DFT results

Formula & Symmetry & Theory & Result \\
\hline
Ba2YF7 & C2/c & r2SCAN meta-GGA & density 5.45 g cm⁻³; formation energy ΔE$_{cp}$ relative to the most competing phases 39 meV per atom; energy of cohesion 5.73 eV per atom \\
Ac$_{2}$Be$_{2}$O$_{5}$ & No. 15 & r2SCAN meta-GGA & density 8.29 g cm⁻³; formation energy ΔE$_{cp}$ relative to the most competing phases -3 meV per atom; energy of cohesion 6.52 eV per atom \\
Yb$_{3}$Ni$_{7}$B$_{2}$ & No. 194 & r2SCAN meta-GGA & density 10.25 g cm⁻³; formation energy ΔE$_{cp}$ relative to the most competing phases -41 meV per atom; energy of cohesion 4.69 eV per atom; DOS at E$_{F}$ 1.18 per eV per atom \\
CsRb$_{2}$As$_{2}$Cl$_{9}$ & No. 164 & r2SCAN+rVV10 & density 3.25 g cm⁻³; formation energy ΔE$_{cp}$ relative to the most competing phases -1 meV per atom; energy of cohesion 3.03 eV per atom \\
MgNiTi3O8 & R-3m & r2SCAN+U & density 3.99 g cm⁻³; formation energy ΔE$_{cp}$ relative to the most competing phases 141 meV per atom \\
SrZr$_{4}$C$_{3}$N$_{2}$ & No. 166 & r2SCAN meta-GGA & density 6.28 g cm⁻³; formation energy ΔE$_{cp}$ relative to the most competing phases 47 meV per atom; energy of cohesion 6.90 eV per atom; DOS at E$_{F}$ 0.12 per eV per atom \\
Ti$_{2}$CSb$_{2}$ & No. 164 & r2SCAN meta-GGA & density 6.12 g cm⁻³; formation energy ΔE$_{cp}$ relative to the most competing phases 21 meV per atom; energy of cohesion 5.02 eV per atom; DOS at E$_{F}$ 0.40 per eV per atom \\
TiSn3O8 & Cmmm & r2SCAN meta-GGA & density 6.31 g cm⁻³; formation energy ΔE$_{cp}$ relative to the most competing phases 26 meV per atom; energy of cohesion 5.31 eV per atom \\
V$_{5}$Ni$_{2}$Ru & No. 115 & r2SCAN meta-GGA & density 7.85 g cm⁻³; formation energy ΔE$_{cp}$ relative to the most competing phases 40 meV per atom; energy of cohesion 5.10 eV per atom; DOS at E$_{F}$ 0.89 per eV per atom \\
MgSc$_{2}$HfTe$_{6}$ & No. 12 & r2SCAN+rVV10 & density 5.93 g cm⁻³; formation energy ΔE$_{cp}$ relative to the most competing phases 36 meV per atom; energy of cohesion 4.38 eV per atom \\
ordered Ge$_{0.25}$Si$_{0.75}$C & No. 121 & r2SCAN+rVV10 & density 3.99 g cm⁻³; formation energy ΔE$_{cp}$ relative to the most competing phases 86 meV per atom; energy of cohesion 6.33 eV per atom \\
MgAlSiN$_{3}$ & No. 9 & r2SCAN meta-GGA & density 3.19 g cm⁻³; formation energy ΔE$_{cp}$ relative to the most competing phases 1 meV per atom; energy of cohesion 5.51 eV per atom \\